Q: What does ωB97X-D3(BJ) give for gaseous Rh(C5Me5)(CO)2 (name: dicarbonyl(pentamethylcyclopentadienyl)rhodium)?
A: The shortest Rh-C distance (center to ligand) is 1.867 Å, the longest Rh-C distance (center to ligand) is 2.280 Å, the C-Rh-C angle is 92 degrees and the C-Rh-C5Me5 angle is 134 degrees.

Q: What does PBE0-D3(BJ) give for gaseous RhCp(CO)(thf) (thf: tetrahydrofuran)?
A: The shortest Rh-C distance (centre to ligand) is 1.810 Å, the longest Rh-C distance (centre to ligand) is 2.316 Å, the Rh-O distance (centre to ligand) is 2.154 Å, the intrinsic atomic orbital charge on the central Rh is 0.50 e and the Bader charge on the central Rh is 0.47 e.

Q: What does ωB97X-D3(BJ) give for gaseous RhCp2⁻ (triplet, anion of: bis(cyclopentadienyl)rhodium)?
A: The shortest Rh-C distance (center to ligand) is 2.366 Å, the longest Rh-C distance (center to ligand) is 2.491 Å and the Cp-Rh-Cp angle is 180 degrees.

Task: estimate the ωB97X-D3(BJ) result for gaseous RhCp(CO)⁻ (doublet, anion of: carbonyl(cyclopentadienyl)rhodium).
Answer: shortest Rh-C distance (center to ligand) 1.803 Å, longest Rh-C distance (center to ligand) 2.381 Å and C-Rh-Cp angle 152 degrees

Q: What does ωB97X-D3(BJ) give for gaseous Rh(chd)⁻ (triplet, anion of: (1,3-cyclohexadiene)rhodium)?
A: The shortest Rh-C distance (center to ligand) is 2.130 Å and the longest Rh-C distance (center to ligand) is 2.175 Å.

Q: What does ωB97X-D3(BJ) give for gaseous RhCp(SMe2)⁻ (doublet, anion of: (cyclopentadienyl)(dimethyl sulfide)rhodium)?
A: The shortest Rh-C distance (center to ligand) is 2.289 Å, the longest Rh-C distance (center to ligand) is 2.383 Å, the Rh-S distance is 2.154 Å and the Cp-Rh-S angle is 159 degrees.

Q: What does ωB97X-D3(BJ) give for gaseous RhCp(CO)(OH2) (name: aqua(carbonyl)(cyclopentadienyl)rhodium)?
A: The shortest Rh-C distance (center to ligand) is 1.829 Å, the longest Rh-C distance (center to ligand) is 2.310 Å, the Rh-O distance (center to ligand) is 2.216 Å, the C-Rh-Cp angle is 136 degrees, the C-Rh-O angle is 94 degrees and the Cp-Rh-O angle is 130 degrees.

Task: estimate the ωB97X-D3(BJ) result for gaseous Rh(MeCp)⁺ (doublet, cation of: (methylcyclopentadienyl)rhodium).
Answer: shortest Rh-C distance (center to ligand) 2.113 Å and longest Rh-C distance (center to ligand) 2.207 Å

Task: estimate the ωB97X-D3(BJ) result for gaseous RhCp⁺ (doublet, cation of: (cyclopentadienyl)rhodium).
Answer: shortest Rh-C distance (center to ligand) 2.104 Å and longest Rh-C distance (center to ligand) 2.211 Å

Q: What does ωB97X-D3(BJ) give for gaseous Rh(MeCp) (name: (methylcyclopentadienyl)rhodium)?
A: The shortest Rh-C distance (center to ligand) is 2.247 Å and the longest Rh-C distance (center to ligand) is 2.253 Å.

Q: What does ωB97X-D3(BJ) give for gaseous Rh(EtCp)(C2H4)2⁻ (doublet, anion of: (ethylcyclopentadienyl)bis(ethylene)rhodium) (remark: the ion is at best metastable)?
A: The shortest Rh-C distance (center to ligand) is 2.079 Å, the longest Rh-C distance (center to ligand) is 2.686 Å, the C2H4-Rh-C2H4 angle is 101 degrees, the smallest C2H4-Rh-EtCp angle is 129 degrees and the largest C2H4-Rh-EtCp angle is 130 degrees.

Task: estimate the ωB97X-D3(BJ) result for gaseous Rh(EtCp)2⁻ (triplet, anion of: bis(ethylcyclopentadienyl)rhodium) (remark: a ground state's spin is unsure).
Answer: shortest Rh-C distance (center to ligand) 2.290 Å, longest Rh-C distance (center to ligand) 2.571 Å and EtCp-Rh-EtCp angle 180 degrees